Calculations on the reaction (O)2Si(OEt)2* + H2O → (O)2Si(OH)(OEt)* + EtOH (co-reactant's ligand exchange; following O-H* + Si(OEt)4 → O-Si(OEt)3* + EtOH and then O-H* + O-Si(OEt)3* → (O)2Si(OEt)2* + EtOH; the grafted Si is bonded to two O of the surface) on OH-terminated amorphous SiO2 (4.1 OH nm⁻²) (1.45 nm² surface cell) with HSE06-D3(BJ)//r2SCAN+rVV10 with a ωB97M-V cluster correction (remark: not checked against measurements; one patch of a glass that a learned potential made) yield an E_ads before reaction (negative = bound) of -0.47 eV, a final-state energy with the by-product desorbed, referenced to the isolated reactants of 0.28 eV, an energy of reaction with all products still adsorbed, relative to the isolated reactants of -0.41 eV and a gaseous product desorption energy of 0.69 eV. With r2SCAN+rVV10, we obtain for the etch step (*Ge)SiBr3 + H2O(g) → *GeH + SiBr3(OH)(g) (H2O breaking the last Si-Ge back bond) on Ge(111), with one H on each top Ge atom (1.25 nm² cell) (remark: not checked against measurements) an E_ads of the reactant (negative if bound) of -0.23 eV, a ΣE(isolated products) − ΣE(isolated reactants) of -0.38 eV, a reaction energy ΔEr (free reactants to adsorbed products, desorption excluded) of -0.70 eV and a desorption energy of the gas-phase product of 0.32 eV. With rev-vdW-DF2//r2SCAN+rVV10, we obtain for the etch step CHF3(g) → CHF2 (on 1 O) + F (on 1 W) (CHF3 breaking its C-F bond) on clean monoclinic WO3(001) surface (surface unit cell of 1.08 nm²) (remark: not checked against measurements) a reactant adsorption energy before reaction (negative means binding) of -0.38 eV, a product energy with respect to the separated reactants of -0.34 eV and an energy change for the same dissociation on going from isolated reactants to the most stable product identified (whose bonding need not match the equation) of -0.46 eV. Calculations on the etch step (*Ge)2(*SiH)GeH + I(g) → (*Ge)2(*SiH)Ge• + HI(g) (I• taking H) on Si0.5Ge0.5(100)-(2×1), with one H on each dimer atom (surface unit cell of 1.22 nm²) with HSE06-D3(BJ)//r2SCAN+rVV10 (remark: not checked against measurements; one random arrangement of the alloy; without the halogen atom's spin-orbit coupling) yield a reactant adsorption energy before reaction (negative means binding) of -0.68 eV. With ωB97M-V//r2SCAN+rVV10, we obtain for the reaction O-Sn(OMe)3* + H2O → O-Sn(OH)(OMe)2* + MeOH (co-reactant's ligand exchange; following O-H* + Sn(OMe)4 → O-Sn(OMe)3* + MeOH; the grafted Sn is bonded to one O and one OH of the surface) on hydroxylated wurtzite ZnO(0001) with 5.6 bridging OH/nm² (surface cell area 1.08 nm²) (remark: not checked against measurements; the polar slab has an unscreened field) a reactant adsorption energy (negative if bound) of -1.19 eV, an energy change on going from the separated reactants to the separated products of -0.02 eV, an E(adsorbed products) − E(separated reactants), before desorption of -0.66 eV and a product desorption energy of 0.64 eV. Calculations on the reaction SiH2Cl2(g) + H* → SiH2Cl* + HCl(g) (exchange with a surface group; the molecule's Cl atom bonds to the surface group's H atom, and the rest of the molecule stays on the surface) at a surface N adatom on H-covered 2×2 GaN(0001) with adsorbed N adatoms (surface cell area 1.05 nm²) with ωB97M-V//r2SCAN+rVV10 (remark: not checked against measurements) yield a reactant adsorption energy (negative if bound) of -0.42 eV, an energy change on going from the separated reactants to the separated products of -0.27 eV, an E(adsorbed products) − E(separated reactants), before desorption of -0.63 eV and a product desorption energy of 0.36 eV. With rev-vdW-DF2//r2SCAN+rVV10, we obtain for the reaction SiHCl3(g) → SiHCl2* + Cl* (dissociative adsorption; SiHCl2 goes to the Ge atom and Cl to the B atom) at the two atoms of one dimer (bare Ge and bare B) on otherwise H-terminated Ge(001)-(2×1) (surface cell area 2.56 nm²) (remark: not checked against measurements) a reactant adsorption energy (negative if bound) of -0.35 eV and a product energy referenced to the separated reactants, at the energetically preferred site found of -1.59 eV. With RPBE//r2SCAN+rVV10, we obtain for the reaction O-H* + HfCp(NMe2)3 → O-Hf(C5H5)(NMe2)2* + HNMe2 (first ligand exchange) on amorphous HfO2 with 6.7 OH per nm² (1.19 nm² cell) (remark: not checked against measurements; includes a rearrangement of the surface; one patch of a glass that a learned potential made) an E_ads before reaction (negative = bound) of 0.31 eV. Calculations on the etch step (*C)2(*CH)CH + H2O(g) → (*C)2(*CH)C(OH) + H2(g) (H2O replacing H) on H-terminated diamond(100)-(2×1), one H per dimer atom (1.01 nm² supercell) with RPBE//r2SCAN+rVV10 (remark: not checked against measurements) yield an E_ads of the reactant (negative if bound) of 0.06 eV, a ΣE(isolated products) − ΣE(isolated reactants) of 1.07 eV, a reaction energy ΔEr (free reactants to adsorbed products, desorption excluded) of 1.08 eV and a desorption energy of the gas-phase product of -0.01 eV. Calculations on the reaction O-H* + Ta(NtBu)(NEt2)3 → O-Ta(NtBu)(NEt2)2* + HNEt2 (first ligand exchange) on hydroxylated alpha-Al2O3 (0001) surface with 15.3 bridging OH groups per square nanometre (surface cell area 1.37 nm²) with r2SCAN+rVV10 (remark: not checked against measurements) yield a reactant adsorption energy (negative if bound) of -1.26 eV, an energy change on going from the separated reactants to the separated products of -0.89 eV, an overall reaction energy at the best site found, separated reactants to separated products of -1.86 eV and an E(adsorbed products) − E(separated reactants), before desorption of -0.29 eV. With rev-vdW-DF2//r2SCAN+rVV10, we obtain for the etch step Br2(g) → Br (on 1 As) + Br (on 1 In) (Br2 breaking its Br-Br bond) on InAs(110) (clean surface) (1.57 nm² supercell) (remark: not checked against measurements) an E_ads of the reactant (negative if bound) of -0.95 eV and an energy of reaction (infinitely separated reactants to product) of -2.31 eV. With rev-vdW-DF2//r2SCAN+rVV10, we obtain for the ligand transfer F* + SiCl(CH3)3 → Cl* + SiF(CH3)3, which hands Cl to a top Mg atom (originally bonded to 5 F) on MgF2(110) (1.58 nm² cell) (remark: not checked against measurements) a reactant adsorption energy before reaction (negative means binding) of -0.86 eV and an energy of the adsorbed products relative to the separated reactants, before desorption of -0.45 eV. With RPBE//r2SCAN+rVV10, we obtain for the etch step (*N)2SiCl2 + HCl(g) → (*N)SiCl3 + *NH (HCl breaking the Si-N back bond; once the site has reacted with 1 HCl; the site also has a dative bond to *NH2) on β-phase Si3N4 (0001) surface functionalized with chlorine at 6.0 atoms/nm² and NH at 6.0 groups/nm² (1.50 nm² supercell) (remark: not checked against measurements) an E_ads of the reactant (negative if bound) of 0.04 eV. With HSE06-D3(BJ)//r2SCAN+rVV10 with a ωB97M-V cluster correction, we obtain for the reaction SiHCl3(g) → SiHCl2* + Cl* (dissociative adsorption; SiHCl2 goes to the Ge atom and Cl to the Sn atom) at neighbouring atoms of two dimers in one row (bare Ge and bare Sn) on otherwise H-covered Ge(001)-2×1 (2.56 nm² cell) (remark: not checked against measurements) a reactant adsorption energy (negative if bound) of -0.66 eV and an E_rxn (product vs. separated reactants) of -1.84 eV. Calculations on the reaction NH3(g) + H* → NH2* + H2(g) (exchange with a surface group; the two bonds swap partners) at a surface Si atom on H-covered 3C-SiC(001) 2×1 surface (surface cell area 1.52 nm²) with rev-vdW-DF2//r2SCAN+rVV10 (remark: not checked against measurements) yield a reactant adsorption energy (negative if bound) of -0.20 eV, an energy change on going from the separated reactants to the separated products of -0.32 eV, an E(adsorbed products) − E(separated reactants), before desorption of -0.37 eV and a product desorption energy of 0.05 eV. With r2SCAN+rVV10, we obtain for the reaction N-H* + Ta(NMe2)5 → N-Ta(NMe2)4* + HNMe2 (first ligand exchange) on TiN(111), with a full layer of NH in the places of the next N (0.93 nm² cell) (remark: not checked against measurements) a reactant adsorption energy (negative if bound) of -0.95 eV, an energy change on going from the separated reactants to the separated products of 0.09 eV, an overall reaction energy at the best site found, separated reactants to separated products of -0.61 eV and an E(adsorbed products) − E(separated reactants), before desorption of 0.95 eV.